formula & space group & case & theory & remark & result \\
\hline
titanium mononitride & I4/mmm & substitutional S impurity at the N site (S_N), under +0.75% of biaxial strain in the (001) plane, 1 in 16 & DFT (LDA) & doubtful: it includes the strain energy of another functional's geometry & energy of substitution 3.01 eV \\
w-boron nitride(10-10) & - & 6.6 Å film & non-SCC DFTB+LJ (tight binding) & - & surface energy γ -1.95 J m⁻² \\
ordered CdS0.75Te0.25 & Pmm2 & - & DFT-PBEsol & - & Debye temperature from elastic wave velocities 200.2 K \\
Se2S & C2 & - & PBE+D3(BJ) & - & ΔE_mix vs. P3221 Se and P3221 S 22.28 meV atom⁻¹ \\